Calculations on glassy Ge48Se27Te25 with r2SCAN meta-GGA (remark: a learned potential made the glass) yield a static dielectric constant of 26.849.
With r2SCAN meta-GGA, we obtain for amorphous Zr49Al40Ta11 oxide (remark: a learned potential made the glass) a static dielectric constant of 16.756.
With r2SCAN meta-GGA, we obtain for glassy SiO2-B2O3-GeO2-ZrO2 (16.9 mol% GeO2, 13 mol% B2O3 and 10.2 mol% ZrO2, balance SiO2) (remark: a learned potential made the glass) a static dielectric constant of 5.066.
Calculations on glassy Hf0.71Al0.22Sc0.07OxNy (N/(N+O) = 0.25) with r2SCAN meta-GGA (remark: a learned potential made the glass) yield a static dielectric constant of 19.245.
Calculations on glassy Si0.6Ba0.4OxNy (N/(N+O) = 0.2) with r2SCAN meta-GGA (remark: a learned potential made the glass) yield a static dielectric constant of 10.917.
Calculations on glassy Al2O3-ZrO2-Nb2O5 (27.6 mol% ZrO2 and 8.6 mol% Nb2O5, balance Al2O3) with r2SCAN meta-GGA (remark: a learned potential made the glass) yield a static dielectric constant of 12.126.
With r2SCAN meta-GGA, we obtain for amorphous Ge61Pb39 oxide (remark: a learned potential made the glass) a static dielectric constant of 11.437.
With r2SCAN meta-GGA, we obtain for glassy Ge29Se38Te33 (remark: a learned potential made the glass) a static dielectric constant of 13.879.
With r2SCAN meta-GGA, we obtain for glassy In0.93Sn0.07O1.535 (remark: a learned potential made the glass) a static dielectric constant of 15.915.
With r2SCAN meta-GGA, we obtain for amorphous Ta58Al42 oxide (remark: a learned potential made the glass) a static dielectric constant of 12.340.
Calculations on glassy Al2O3-GeO2-CaO-B2O3 (23.4 mol% GeO2, 20.3 mol% CaO and 3.9 mol% B2O3, balance Al2O3) with r2SCAN meta-GGA (remark: a learned potential made the glass) yield a static dielectric constant of 8.452.
Calculations on amorphous Ge23Te60Se17 with r2SCAN meta-GGA (remark: a learned potential made the glass) yield a static dielectric constant of 22.570.
With r2SCAN meta-GGA, we obtain for glassy Hf0.77Al0.23O1.885 (remark: a learned potential made the glass) a static dielectric constant of 17.145.
With r2SCAN meta-GGA, we obtain for glassy Al0.44Hf0.28La0.22Zr0.06OxNy (N/(N+O) = 0.43) (remark: a learned potential made the glass) a static dielectric constant of 18.038.
With r2SCAN meta-GGA, we obtain for amorphous In68Ga32 oxide (remark: a learned potential made the glass) a static dielectric constant of 15.800.
Calculations on glassy SiO2-Al2O3-B2O3 (26.8 mol% Al2O3 and 14.1 mol% B2O3, balance SiO2) with r2SCAN meta-GGA (remark: a learned potential made the glass) yield a static dielectric constant of 5.072.